DFT results

crystal & symmetry & system & functional & remark & result \\
\hline
In2Ga2AsSb3 & P3m1 & Te substituting for As, 1 in 4 & HSEsol & doubtful & total spin magnetic moment of the cell 0.000 μ_B; max. atomic spin moment m$_{s}$ 0.000 μ_B \\
CoAu$_{3}$Al$_{6}$ & P3m1 & (11$\bar{2}$0) surface plane, t$_{film}$ = 8.5 Å & r²SCAN & - & average nearest-neighbour interatomic distance 2.480 angstrom; slab thickness d between the centres of the outermost atoms 6.716 angstrom; minimum interatomic distance 2.343 angstrom \\
FeCoPt & I4mm & (1 1 0) surface plane, t$_{film}$ = 5.7 Å & HSE06 & doubtful: the cells may be in different spin or electronic states, so their differences needn't come from the stated change & net spin moment 1.9 μB per atom \\
rock-salt tin monoarsenide & - & (1 1 0) surface plane, t$_{film}$ = 8.1 Å & r2SCAN+rVV10 & doubtful & D(E) averaged from about 0.2 eV below to about 0.2 eV above E$_{F}$ 0.495 states/eV per atom \\
Ag3PTe4 & Pmn21 & (100) surface, 8.6 Å film & SOGGA & - & theoretical band-gap energy 1.0 eV \\
α-TiCu$_{4}$ & - & (1 0 0) surface plane, t$_{film}$ = 5.8 Å & LDA & - & theoretical band-gap energy 0.0 eV \\
NbMoSe$_{3}$Te & Imm2 & - & rev-vdW-DF2 & - & atomic volume 22 Å³ per atom \\
Ga3Al3N4As2 & P3m1 & neutral As vacancy (next to 3 Al and 1 Ga), 36-atom cell, from the pure elements & HSE06 & doubtful: it includes the strain energy of another functional's geometry & defect formation energy -0.7 eV \\